Relaxed structures from a DFT study of Se on P's site at the P core of the 30° Shockley partial in InP (F-43m)

They can include metastable forms and reference structures, such as a clean host or a free molecule. Learned potentials proposed many of the starting structures, and made any amorphous part.

The defect in the dipole's cell (In288P287Se, charge +1), relaxed in r2SCAN:
576
Lattice="22.3452 -20.4671 0.9988 21.172 20.4671 -0.9253 0 0 16.707" pbc="T T T"
P 13.007 9.794 -0.404
In 27.55 7.215 -0.256
P 27.513 9.773 -0.258
In 15.438 10.635 -0.273
In 29.907 10.638 -0.342
P 17.895 6.388 -0.225
P 25.143 6.372 -0.196
In 20.317 7.226 -0.191
P 20.283 9.781 -0.206
In 22.697 10.624 -0.203
P 15.466 13.194 -0.248
P 22.694 13.181 -0.164
In 17.89 14.043 -0.172
In 25.099 14.024 -0.202
In 25.22 3.817 -0.135
P 17.962 16.6 -0.078
P 25.118 16.582 -0.12
In 20.383 17.467 -0.058
In 15.863 0.439 0.038
In 22.941 0.413 0.025
P 13.52 -0.48 0.143
In 27.997 -2.978 0.236
In 13.553 -3.04 0.294
P 30.529 -7.227 0.394
P 32.975 -3.74 0.369
In 11.178 -6.578 0.482
In 32.949 -6.317 0.484
P 11.23 -4.058 0.488
P 8.736 -7.285 0.617
In 6.335 -3.037 0.717
In 35.415 -2.925 0.849
P 6.361 -0.462 0.817
In 4.028 0.451 0.982
P 42.962 -0.441 1.098
In 40.565 0.424 1.166
P 4.362 2.989 1.244
In 6.757 3.866 1.167
P 35.619 -0.394 1.28
P 6.92 6.39 1.426
In 35.925 3.885 1.518
P 9.993 -0.651 1.624
P 35.968 6.437 1.558
In 9.364 7.212 1.608
P 11.897 2.918 1.72
P 33.521 3.127 1.689
In 31.146 7.284 1.702
P 31.13 9.832 1.729
In 11.796 10.679 1.665
In 14.323 3.83 1.846
P 14.247 6.385 1.768
P 28.762 6.385 1.826
P 16.654 9.788 1.826
In 26.312 10.622 1.837
In 28.827 3.824 1.888
P 21.525 6.376 1.905
In 16.677 7.232 1.854
In 23.938 7.221 1.893
P 23.903 9.778 1.882
In 19.077 10.633 1.881
P 19.09 13.191 1.92
P 26.303 13.181 1.873
In 21.504 14.041 1.934
P 31.263 -0.453 1.979
P 19.185 2.975 1.955
P 26.427 2.969 1.957
In 21.601 3.822 1.97
P 21.562 16.6 2.028
In 23.97 17.458 1.998
P 24.175 -0.442 2.11
In 19.351 0.426 2.135
In 26.577 0.415 2.072
P 16.948 -0.428 2.187
In 12.26 0.407 2.154
P 19.527 -17.484 2.299
In 21.929 -16.617 2.251
P 22.001 -14.061 2.336
In 24.41 -13.204 2.336
In 21.994 -6.391 2.34
P 21.929 -3.837 2.264
In 17.106 -2.983 2.301
In 24.343 -2.992 2.271
In 33.508 0.66 2.332
In 17.197 -13.193 2.398
P 17.201 -10.639 2.427
P 24.443 -10.648 2.372
In 19.608 -9.793 2.376
In 26.861 -9.801 2.417
P 19.583 -7.238 2.359
P 26.856 -7.245 2.386
In 14.754 -6.409 2.448
P 14.71 -3.849 2.409
P 29.232 -3.837 2.357
In 31.652 -2.949 2.394
In 29.278 -6.392 2.461
In 9.969 -3.13 2.475
P 31.726 -10.685 2.565
In 12.375 -9.824 2.566
P 12.358 -7.272 2.608
P 34.162 -7.217 2.601
In 7.531 -6.443 2.713
In 36.598 -6.396 2.828
P 7.557 -3.883 2.764
In 7.804 0.259 2.763
P 36.657 -3.839 2.92
In 39.103 -3.008 3.017
P 2.969 -0.444 3.1
P 39.37 -0.459 3.237
In 0.577 0.433 3.16
In 36.978 0.374 3.349
Se 8.146 2.925 3.378
P 37.097 2.958 3.571
P 10.589 6.343 3.739
In 34.773 7.266 3.664
In 10.784 3.798 3.802
In 32.379 3.985 3.805
P 32.344 6.514 3.794
In 13.025 7.236 3.841
P 13.009 9.8 3.776
In 29.925 10.654 3.829
In 27.557 7.234 3.916
P 27.524 9.792 3.917
In 15.439 10.645 3.904
P 15.456 13.205 3.93
P 15.533 2.971 3.975
P 30.035 2.967 3.963
In 17.964 3.82 4.03
In 25.22 3.822 4.038
P 17.891 6.376 3.954
P 25.152 6.378 3.978
In 20.313 7.224 3.988
P 20.287 9.781 3.97
In 22.702 10.632 3.974
P 22.714 13.193 4.012
In 17.882 14.044 4.011
In 25.123 14.046 3.976
In 30.122 0.388 4.107
P 22.816 2.97 4.065
P 17.942 16.6 4.112
P 25.189 16.613 4.058
In 20.361 17.463 4.125
P 27.732 -0.451 4.198
P 20.583 -0.438 4.209
In 15.672 0.425 4.241
In 22.978 0.419 4.19
P 23.125 -17.475 4.339
In 25.531 -16.594 4.346
In 20.722 -2.989 4.348
In 18.314 -16.628 4.396
P 25.618 -14.046 4.435
In 20.791 -13.207 4.43
P 23.207 -7.242 4.436
In 18.378 -6.396 4.45
P 18.319 -3.841 4.382
P 25.564 -3.845 4.379
In 27.983 -2.992 4.42
P 13.229 -0.44 4.374
P 18.387 -14.065 4.473
In 28.033 -13.197 4.497
P 20.811 -10.648 4.463
P 28.091 -10.642 4.516
In 16.001 -9.801 4.526
In 23.223 -9.797 4.457
P 15.976 -7.248 4.519
In 25.626 -6.399 4.463
P 32.99 -3.728 4.543
In 13.481 -2.996 4.476
P 13.602 -10.657 4.621
In 30.518 -9.789 4.632
P 30.533 -7.22 4.569
In 11.116 -6.369 4.67
In 32.953 -6.308 4.66
P 11.061 -3.773 4.688
P 8.732 -7.256 4.793
In 6.433 -3.015 4.9
In 35.456 -2.968 5.02
P 6.74 -0.436 4.996
In 4.285 0.422 5.13
In 33.594 0.653 5.131
P 42.881 -0.444 5.29
In 40.489 0.428 5.371
P 4.435 2.982 5.409
P 35.841 -0.471 5.483
In 6.814 3.895 5.601
P 6.937 6.426 5.587
In 35.951 3.894 5.677
P 35.977 6.443 5.74
In 9.379 7.229 5.812
In 11.8 10.686 5.845
P 33.565 3.104 5.862
In 31.139 7.295 5.9
P 31.127 9.84 5.91
P 11.877 2.885 5.976
In 28.815 3.83 6.03
P 14.238 6.368 5.952
P 28.756 6.39 5.999
In 16.67 7.224 6.03
P 16.652 9.783 5.999
In 26.311 10.617 6.014
P 19.194 2.975 6.131
P 26.418 2.969 6.131
In 14.315 3.807 6.051
In 21.607 3.821 6.145
P 21.528 6.376 6.08
In 23.941 7.22 6.067
P 23.902 9.776 6.059
In 19.076 10.629 6.056
P 19.095 13.187 6.091
P 26.298 13.174 6.056
In 21.509 14.043 6.106
P 31.47 -0.381 6.181
P 21.573 16.603 6.191
In 23.98 17.474 6.156
P 16.972 -0.438 6.285
P 24.148 -0.446 6.303
In 19.369 0.425 6.271
In 26.539 0.416 6.272
In 21.914 -16.613 6.431
P 19.51 -17.48 6.476
P 21.997 -14.056 6.514
In 24.404 -13.191 6.526
P 24.444 -10.637 6.549
P 19.581 -7.236 6.544
In 21.992 -6.393 6.522
P 14.712 -3.859 6.537
P 21.925 -3.839 6.451
P 29.259 -3.814 6.53
In 17.105 -2.991 6.457
In 24.338 -2.994 6.453
In 17.205 -13.189 6.575
P 17.203 -10.635 6.612
In 19.609 -9.792 6.558
In 26.864 -9.791 6.597
P 26.866 -7.234 6.562
In 14.759 -6.416 6.606
In 29.29 -6.374 6.638
In 31.682 -2.904 6.57
In 12.117 0.38 6.57
P 31.731 -10.673 6.74
In 12.375 -9.829 6.702
P 12.361 -7.279 6.698
P 34.162 -7.212 6.778
In 7.526 -6.456 6.902
In 9.929 -3.111 6.915
In 36.597 -6.397 7.019
P 7.529 -3.904 6.993
P 36.646 -3.842 7.128
In 39.084 -2.992 7.207
P 3.007 -0.427 7.186
In 7.696 0.443 7.232
In 0.607 0.435 7.275
P 39.311 -0.441 7.461
In 36.918 0.454 7.605
P 8.109 2.962 7.595
P 9.941 -0.633 7.74
P 37.099 3.008 7.761
In 34.76 7.279 7.84
P 10.584 6.337 7.922
In 10.578 3.768 7.97
In 32.364 3.902 7.953
P 32.352 6.457 7.96
In 13.011 7.23 8.02
P 13.009 9.798 7.952
In 29.908 10.639 8.01
P 29.998 3.001 8.128
P 17.899 6.39 8.13
In 27.55 7.216 8.097
P 20.286 9.784 8.148
P 27.513 9.773 8.095
In 15.44 10.638 8.082
P 15.468 13.196 8.106
In 30.178 0.453 8.211
P 15.569 2.976 8.159
P 22.813 2.967 8.246
In 17.983 3.84 8.205
In 25.22 3.817 8.219
P 25.143 6.373 8.158
In 20.32 7.229 8.164
In 22.7 10.627 8.151
P 22.698 13.185 8.19
In 17.892 14.044 8.182
In 25.104 14.032 8.153
P 25.129 16.59 8.236
P 27.784 -0.434 8.344
P 17.964 16.601 8.276
In 20.386 17.469 8.296
P 20.536 -0.433 8.396
In 15.87 0.44 8.393
In 22.942 0.413 8.378
P 23.135 -17.475 8.501
In 25.547 -16.607 8.51
In 20.704 -2.985 8.525
P 13.531 -0.483 8.503
In 18.327 -16.618 8.583
P 25.632 -14.053 8.601
In 20.795 -13.203 8.612
P 20.818 -10.646 8.641
In 23.228 -9.794 8.638
P 23.215 -7.238 8.613
In 18.364 -6.391 8.629
In 25.633 -6.392 8.639
P 18.296 -3.833 8.561
P 25.577 -3.837 8.553
In 27.997 -2.978 8.589
P 18.391 -14.058 8.654
In 28.05 -13.198 8.686
P 28.091 -10.642 8.695
In 15.984 -9.796 8.705
P 15.956 -7.238 8.701
P 30.53 -7.222 8.747
P 32.975 -3.737 8.722
In 13.553 -3.042 8.65
P 13.575 -10.63 8.799
In 30.519 -9.79 8.811
In 11.177 -6.574 8.837
In 32.95 -6.314 8.839
P 11.229 -4.055 8.847
P 8.737 -7.284 8.97
In 6.344 -3.011 9.087
In 35.416 -2.924 9.203
P 6.394 -0.443 9.215
In 4.059 0.47 9.344
P 42.964 -0.44 9.451
In 40.567 0.425 9.519
P 35.619 -0.393 9.633
P 4.41 3.005 9.599
In 6.856 3.84 9.675
P 6.925 6.394 9.778
In 35.924 3.886 9.872
P 35.968 6.437 9.911
P 9.981 -0.641 9.983
P 33.52 3.127 10.043
In 9.36 7.22 9.983
In 11.798 10.681 10.022
P 11.899 2.923 10.086
P 14.249 6.387 10.124
In 31.146 7.283 10.055
P 31.13 9.831 10.081
In 14.312 3.832 10.207
In 28.827 3.824 10.241
P 28.762 6.385 10.18
In 16.677 7.233 10.209
In 23.939 7.222 10.247
P 16.655 9.789 10.18
P 23.904 9.778 10.236
In 19.077 10.634 10.235
In 26.312 10.622 10.191
P 26.304 13.18 10.226
P 31.263 -0.452 10.332
P 19.188 2.975 10.313
P 26.427 2.968 10.311
In 21.602 3.822 10.325
P 21.526 6.376 10.259
P 19.091 13.192 10.274
In 21.505 14.043 10.288
In 26.577 0.415 10.425
P 21.564 16.601 10.38
In 23.973 17.465 10.35
P 16.95 -0.428 10.543
P 24.175 -0.442 10.464
In 12.248 0.408 10.5
In 19.352 0.426 10.49
In 21.932 -16.617 10.606
P 21.929 -3.837 10.618
In 24.343 -2.992 10.625
P 19.529 -17.483 10.652
P 22.005 -14.06 10.689
In 24.416 -13.206 10.698
P 24.444 -10.649 10.727
In 19.608 -9.793 10.73
P 19.584 -7.237 10.713
P 26.856 -7.243 10.741
In 21.995 -6.391 10.694
P 29.233 -3.836 10.711
In 17.105 -2.982 10.655
In 31.653 -2.948 10.748
In 33.507 0.661 10.686
In 17.197 -13.193 10.752
P 17.201 -10.638 10.78
In 26.861 -9.798 10.776
In 14.753 -6.408 10.802
In 29.278 -6.39 10.816
P 14.711 -3.85 10.765
In 9.964 -3.109 10.829
P 31.729 -10.678 10.919
In 12.375 -9.824 10.919
P 12.357 -7.271 10.961
P 34.164 -7.214 10.955
In 7.532 -6.442 11.066
P 7.56 -3.887 11.122
In 7.829 0.425 11.145
In 36.599 -6.395 11.182
P 36.657 -3.837 11.273
In 39.103 -3.007 11.37
P 2.974 -0.44 11.448
In 0.584 0.435 11.511
P 39.37 -0.459 11.588
In 36.978 0.375 11.702
P 8.142 2.925 11.731
P 37.097 2.959 11.924
In 34.773 7.266 12.017
In 10.597 3.733 12.108
P 10.588 6.314 12.087
P 32.343 6.515 12.148
P 13.007 9.791 12.128
In 32.379 3.986 12.159
In 13.006 7.221 12.192
In 29.925 10.651 12.182
P 15.528 2.971 12.33
P 30.035 2.967 12.317
P 17.89 6.375 12.308
P 25.152 6.378 12.332
In 20.311 7.223 12.342
In 27.557 7.233 12.269
P 20.286 9.78 12.324
P 27.524 9.79 12.27
In 15.434 10.641 12.258
In 22.701 10.63 12.328
P 15.454 13.202 12.283
In 25.122 14.045 12.328
P 22.816 2.969 12.42
In 17.958 3.819 12.385
In 25.22 3.821 12.392
P 22.713 13.191 12.365
In 17.88 14.042 12.363
P 25.188 16.61 12.409
In 22.978 0.418 12.544
In 30.122 0.388 12.461
P 17.941 16.599 12.465
In 20.359 17.462 12.476
P 27.732 -0.451 12.552
P 20.583 -0.438 12.564
In 15.665 0.425 12.593
P 23.131 -17.474 12.69
In 18.313 -16.628 12.748
In 25.546 -16.609 12.694
P 18.319 -3.841 12.735
P 25.564 -3.845 12.733
In 20.722 -2.99 12.701
P 13.223 -0.437 12.724
P 18.388 -14.065 12.826
P 25.628 -14.054 12.788
In 20.793 -13.207 12.783
P 20.812 -10.648 12.817
In 23.224 -9.798 12.811
P 23.207 -7.242 12.79
In 18.378 -6.396 12.804
In 25.626 -6.399 12.818
In 13.478 -2.99 12.83
In 27.984 -2.992 12.774
In 28.049 -13.203 12.857
P 28.092 -10.644 12.872
In 16.001 -9.801 12.88
P 15.976 -7.248 12.873
P 30.533 -7.218 12.923
P 32.99 -3.727 12.896
P 13.602 -10.657 12.975
In 30.518 -9.787 12.986
In 11.115 -6.366 13.022
In 32.954 -6.308 13.014
P 11.06 -3.771 13.038
P 8.733 -7.261 13.144
In 6.43 -3.009 13.25
P 6.735 -0.445 13.332
In 35.456 -2.968 13.374
In 4.289 0.425 13.481
In 33.594 0.653 13.484
P 42.877 -0.445 13.637
In 40.487 0.428 13.722
P 35.842 -0.471 13.836
P 4.444 2.98 13.764
In 6.877 3.819 13.802
P 6.934 6.378 13.939
In 35.951 3.894 14.03
P 35.977 6.443 14.094
In 9.363 7.216 14.137
P 33.565 3.104 14.216
In 11.797 10.681 14.194
P 11.841 2.888 14.289
P 14.232 6.362 14.302
In 31.139 7.295 14.254
P 31.127 9.84 14.264
In 14.278 3.8 14.391
In 28.815 3.83 14.384
P 21.527 6.375 14.434
P 28.756 6.39 14.353
In 16.663 7.22 14.382
In 23.94 7.218 14.42
P 16.649 9.779 14.352
P 23.901 9.774 14.412
In 19.072 10.626 14.409
In 26.31 10.615 14.367
P 19.092 13.184 14.445
P 26.297 13.171 14.408
P 31.471 -0.381 14.535
P 19.191 2.974 14.484
P 26.418 2.969 14.485
In 21.605 3.82 14.499
In 21.505 14.04 14.458
P 21.567 16.6 14.544
In 23.974 17.469 14.503
P 16.968 -0.438 14.638
In 19.365 0.424 14.625
In 26.539 0.416 14.626
P 24.148 -0.446 14.657
P 19.508 -17.481 14.828
In 21.913 -16.614 14.778
P 21.925 -3.839 14.804
In 17.104 -2.99 14.81
In 24.338 -2.994 14.807
P 21.998 -14.057 14.866
In 17.205 -13.19 14.928
In 24.409 -13.195 14.871
P 24.445 -10.641 14.902
In 19.609 -9.792 14.911
P 19.581 -7.237 14.897
P 26.866 -7.236 14.917
In 21.992 -6.393 14.875
P 14.711 -3.858 14.889
P 29.259 -3.814 14.885
In 31.682 -2.904 14.923
In 12.109 0.402 14.916
P 17.203 -10.636 14.965
In 26.866 -9.794 14.95
P 12.36 -7.279 15.05
In 14.758 -6.415 14.959
In 29.29 -6.375 14.991
P 31.729 -10.681 15.091
In 12.375 -9.83 15.055
P 34.161 -7.215 15.131
In 7.526 -6.464 15.252
P 7.529 -3.914 15.337
In 9.927 -3.113 15.264
In 36.595 -6.399 15.372
P 36.645 -3.843 15.481
P 2.993 -0.433 15.527
In 39.083 -2.993 15.56
In 0.596 0.433 15.624
In 7.686 0.431 15.555
P 39.311 -0.441 15.813
P 8.102 2.952 15.92
In 36.918 0.453 15.958
P 9.934 -0.634 16.09
P 37.099 3.008 16.115
In 34.76 7.279 16.194
In 10.566 3.764 16.298
In 32.365 3.902 16.306
P 10.58 6.332 16.259
P 32.352 6.457 16.314
In 13.007 7.226 16.366
P 15.558 2.974 16.497
P 29.999 3.001 16.482
In 30.178 0.453 16.564
P 22.812 2.966 16.599
In 17.975 3.837 16.554
P 20.535 -0.433 16.749
P 27.784 -0.435 16.698
In 25.534 -16.611 16.834
P 23.125 -17.478 16.852
In 18.327 -16.619 16.936
P 18.295 -3.833 16.914
P 25.577 -3.837 16.907
In 20.703 -2.985 16.879
P 18.391 -14.059 17.007
P 25.629 -14.058 16.953
In 20.795 -13.204 16.962
In 28.052 -13.212 17.014
P 28.092 -10.653 17.047
P 20.817 -10.646 16.994
In 23.228 -9.794 16.989
P 23.215 -7.239 16.966
In 18.363 -6.391 16.983
In 25.633 -6.392 16.992
In 15.984 -9.797 17.058
P 15.955 -7.239 17.054
P 13.574 -10.63 17.152
In 30.518 -9.796 17.159
